First-principles data

* TlNa<sub>2</sub>PS<sub>4</sub> (No. 121), (1 0 0) facet, slab thickness = 7.0 Å: hybrid DFT (HSE06) E<sub>vac</sub> − E<sub>VBM</sub> 6.31 eV
* Ga<sub>4</sub>CuRh<sub>3</sub>La<sub>2</sub> (No. 115), In<sub>Ga</sub> defect (site 2 of 3), site fraction 1/16: SOGGA DOS within ~0.4 eV of E<sub>F</sub> 0.682 states/eV per atom
* Ni<sub>2</sub>Cu<sub>3</sub>La (No. 191): DFT (r2SCAN) atomic volume 14.7 Å³ per atom
* CoIrSr<sub>2</sub> (No. 160): PBEsol+DMFT theoretical E<sub>gap</sub> 0.00 eV
* NiIrO<sub>4</sub>, (001)-oriented film, roughly 10 angstroms thick, using the ordered phase's crystallographic axes, outermost oxygen atoms replaced by nitrogen: DFT (r2SCAN) magnetic moment per atom 0.17 Bohr magnetons per atom
* ordered Hf<sub>0.5</sub>Zr<sub>0.5</sub>Se<sub>0.5</sub>Te<sub>1.5</sub> (No. 8), nanosheet, 1-layer: vdW-DF-C09 work function 4.91 eV
* Cu<sub>5</sub>Al<sub>3</sub>Pt<sub>4</sub>Ta<sub>2</sub>Ti<sub>2</sub> (No. 42): PET-OMat-S (machine-learned potential) (remark: doubtful: the cell and its end members may not have kept one structure) energy of mixing ΔE<sub>mix</sub> (reference states: TiTaPt<sub>2</sub>Al<sub>4</sub> and TiTaPt<sub>2</sub>Cu<sub>4</sub>, both in space group Pmm2) -12.05 meV/atom
* Al<sub>3</sub>LaSi (No. 107), neutral V<sub>Al</sub> defect (4-fold site), supercell size: 25 atoms: v2-sregTM DOS within ~0.4 eV of E<sub>F</sub> 0.466 states/eV per atom
* Cr<sub>2</sub>MnAg<sub>2</sub>S<sub>6</sub> (No. 12), (1 1 0) facet, slab thickness = 10.1 Å: hybrid DFT (HSE06) theoretical E<sub>gap</sub> 0.92 eV
* PdTa (No. 123): DFT (r2SCAN) lattice parameter a 2.798 Å, c lattice constant 4.098 Å
* NbRu3Ge2 (P4/mmm), (110) surface, 8.5 Å film: DFT (r2SCAN) work function 4.47 eV
* Ti<sub>2</sub>HfO<sub>6</sub> (No. 8): TASK theoretical widest band gap in the vicinity of the Fermi level 3.193 eV, theoretical occupied-unoccupied gap 3.193 eV
* 3C-carborundum (No. 216), Re<sub>Si</sub> defect, site fraction 1/27: MVS (remark: doubtful: the moment doesn't fit the electron count, so bands are partly filled on this k-mesh) theoretical widest band gap in the vicinity of the Fermi level 0.720 eV, theoretical occupied-unoccupied gap 0.000 eV; vs experimental value: undoped SiC (β (cubic, diamond-type), F-43m): band gap = 2.2 eV
* Sc2PBi (R-3m), Hf substituting for Sc, 1 in 14: DFT (r2SCAN) lattice parameter a 3.926 Å, c lattice constant 20.20 Å, average of the 3 shortest interatomic distances from the doping site 2.621 Å, volume change per atom -0.437 %
* Al<sub>6</sub>C<sub>3</sub>N<sub>2</sub> (No. 166), Te<sub>N</sub> defect, site fraction 1/8: DFT-PBEsol (remark: doubtful) total spin magnetic moment of the cell 0.206 Bohr magnetons, highest spin magnetic moment among all atomic sites 0.007 Bohr magnetons
* Si<sub>2</sub>CN<sub>4</sub> (No. 41): hybrid DFT (HSE06) theoretical widest band gap in the vicinity of the Fermi level 5.792 eV, theoretical occupied-unoccupied gap 5.792 eV
* ordered CdS<sub>0.4</sub>Se<sub>0.6</sub> (No. 8), neutral V<sub>Se</sub> defect (site 2 of 3), 30-atom cell, μ<sub>i</sub> = μ<sub>i</sub>(pure element): MACE-MPA-0 (machine-learned potential) formation energy 2.60 eV
* PtHf<sub>2</sub>Se<sub>4</sub>Te<sub>2</sub>, nanosheet: HISS (remark: doubtful) EA 4.39 eV
* PdGa3Sn (P21/m), (010) surface, 5.8 Å film: DFT-PBEsol surface energy γ 0.82 J m-2
* rock-salt indium(III) arsenide: vdW-DF-cx (remark: doubtful: it includes the strain energy of another functional's geometry) E<sub>f</sub> -0.06 eV per atom; vs experimental value: InAs (F-43m): formation enthalpy = -58.6 kJ/mol (298 K)
* GaFe<sub>4</sub>Sc (No. 216): BEEF-vdW DOS within ~0.4 eV of E<sub>F</sub> 0.901 states/eV per atom, spin polarisation near the Fermi level -26.46 %, highest spin magnetic moment among all atomic sites 1.927 Bohr magnetons
* In2AlP3 (Cmc21), (110) surface, 4.0 Å film: hybrid DFT (HSE06) E<sub>vac</sub> − E<sub>VBM</sub> 6.12 eV
* Sc<sub>2</sub>N (No. 166), (11-20) facet, slab thickness = 4.8 Å: DFT (r2SCAN) surface energy γ 1.84 J m-2
* Pb8S4Se3Te (P-1), neutral Se vacancy (site 2 of 2), 32-atom cell, from the pure elements: MACE-MPA-0 (machine-learned potential) formation energy 1.95 eV
* Bi<sub>2</sub>ScSbTe<sub>6</sub> (No. 6), nanosheet, 1-layer: rVV10 (remark: doubtful) EA 4.62 eV
* 413 MAX phase AlTi<sub>4</sub>N<sub>3</sub>, Ca<sub>Ti</sub> defect (3-fold site), 12.5% Ca-doped: DFT (r2SCAN) lattice parameter a 3.013 Å, c lattice constant 24.13 Å, average of the 3 shortest interatomic distances from the doping site 2.323 Å, volume change per atom 5.350 %
* In<sub>6</sub>N<sub>4</sub>PAs (No. 156), C<sub>N</sub> defect (site 3 of 4), site fraction 1/12: LAK (remark: doubtful) total spin magnetic moment of the cell 0.125 Bohr magnetons, highest spin magnetic moment among all atomic sites 0.054 Bohr magnetons
* BaLiP (No. 187): DFT (LDA) theoretical lowest direct bandgap 0.588 eV
* CdAg<sub>2</sub>P<sub>2</sub>S<sub>6</sub>, neutral P<sub>Ag</sub> defect in a sheet, supercell size: 33 atoms: r2SCAN+D4 (remark: doubtful) E<sub>vac</sub> − E<sub>VBM</sub> 5.39 eV
* Cd2ZnSe3 (Cmc21), (110) surface, 12.3 Å film: Stillinger-Weber (force field) surface energy γ 0.80 J m-2
* ordered Cd<sub>0.5</sub>Hg<sub>0.5</sub>Te, nanosheet: hybrid DFT (HSE06) EA 3.59 eV
* MgCo<sub>2</sub>Si (No. 71): DFT-PBEsol bulk modulus K 183 GPa